Task: estimate the r2SCAN+rVV10 result for Si0.5Ge0.5(100)-(2×1) with one Cl on each dimer atom, after exchanging 6.5 Cl per nm² for F (cell area 1.23 nm²) (remark: a rebuilt layer, which a real surface needn't reach; from a provisional projection; one random arrangement of the alloy).
Answer: initial average ICOHP of the back bonds to germanium and silicon left intact by the modification, for surface silicon that binds 2 of the introduced fluorine atoms -5.51 eV and average ICOHP per intact back bond to Ge or Si on the modified surface, for surface Si coordinated by 2 added F -5.86 eV